Simulation summary

## WS2/GeBi2Te4 vdW heterojunction
r2SCAN+rVV10 with HSE06 band edges results
conduction band offset (WS2 relative to GeBi2Te4): 0.921 eV

## MgO(100) (Fm-3m) grown on BiSe2(100) (C2/m)
r2SCAN+rVV10 with HSE06 band edges results
valence band offset (MgO relative to BiSe2): -1.43 eV
conduction band offset (MgO relative to BiSe2): 4.32 eV

## Ta2Si(211) (I4/mcm) grown on FeSi(100) (P213)
r2SCAN+rVV10 results
shortest nearest-neighbour distance across the interface: 2.10 angstrom
dipole-induced potential shift at the interface: -0.192 eV

## Bi2SiO5(100) (Cmc21) grown on LaInO3(110) (Pnma)
r2SCAN+rVV10 results
ideal work of separation: 1.92 J m⁻²
shortest nearest-neighbour distance across the interface: 2.11 angstrom
dipole-induced potential shift at the interface: 0.563 eV

## SrNb2O6(011) (P21/c) grown on SrS2(100) (I4/mcm)
r2SCAN+rVV10 with HSE06 band edges results
valence band offset (SrNb2O6 relative to SrS2): -3.37 eV
conduction band offset (SrNb2O6 relative to SrS2): -1.23 eV

## Zr on top of AlSb(110)
r2SCAN results
specific interface energy γ_i: -0.191 J m⁻²

## MoSSe/W0.5Mo0.5S2 vdW heterojunction
r2SCAN+rVV10 results
adhesion energy: 17.8 meV/Å^2
interlayer spacing: 3.49 angstrom
interface dipole (ID): -0.0411 eV

## GaAs/Al0.1875Ga0.8125As0.5P0.5, coherently strained to (001)-oriented GaAs
HSE06 with spin–orbit coupling results
conduction band offset (Al0.1875Ga0.8125As0.5P0.5 relative to GaAs): 0.237 eV
valence band offset (GaAs relative to Al0.1875Ga0.8125As0.5P0.5): 0.257 eV
computed energy gap of GaAs: 1.30 eV
computed energy gap of Al0.1875Ga0.8125As0.5P0.5: 1.80 eV

## a-SiO2/a-HfO2 interface with AlO_x interlayer
r2SCAN results
remark: a learned potential made the glass
threshold voltage shift: 0.183 V
thickness added by the inserted layer: 1.96 angstrom
per-cation energy referenced to the corresponding crystalline oxide: 0.407 eV

## Al3Au gate on HfO2
r2SCAN results
remark: a learned potential made the glass
vacuum work function of the separated metal slab: 4.12 eV
unrelaxed interfacial separation energy per unit area: 2.06 J m⁻²

## Be(0001) (P63/mmc) grown on MgO(100) (Fm-3m)
r2SCAN+rVV10 results
shortest nearest-neighbour distance across the interface: 1.57 angstrom
dipole-induced potential shift at the interface: 1.48 eV

## 4H-SiC covered by BaO
dielectric-dependent PBE0 results
remark: a learned potential made the glass
computed dielectric film band gap (E_g): 3.70 eV

## YZn(110) (Pm-3m) on CuBSe2(110) (I-42d)
r2SCAN+rVV10 with HSE06 band edges results
remark: this method failed a lab check: a barrier's change between two metals on one substrate
n-SBH: 1.11 eV
p-SBH: 1.24 eV

## P4/nmm BaZrN2(001) on P42/nmc ZrO2(001)
r2SCAN+rVV10 with HSE06 band edges results
valence band offset (BaZrN2 relative to ZrO2): 4.82 eV
conduction band offset (BaZrN2 relative to ZrO2): 1.11 eV

## LaBi(100) (Fm-3m) on Y6WO12(11-20) (R-3)
r2SCAN+rVV10 with HSE06 band edges results
remark: this method failed a lab check: a barrier's change between two metals on one substrate
n-SBH: 0.561 eV
p-SBH: 3.86 eV

## PdGe(111) (Pnma) on CaF2(111) (Fm-3m)
r2SCAN+rVV10 with HSE06 band edges results
remark: this method failed a lab check: a barrier's change between two metals on one substrate
n-SBH: 3.69 eV
p-SBH: 5.80 eV